1. Ba1 Mg2 Pb2 (I4/mmm, tetragonal): r²SCAN theoretical density 6.40 g/cc, energy relative to competing phases 10 meV atom⁻¹, energy of cohesion 2.72 eV atom⁻¹, DOS(EF) 0.37 per eV per atom [expt.: Ba1 Mg2 Pb2 (CaBe2Ge2 type, P4/nmm): density 6.5 g/cm³ (measured density)]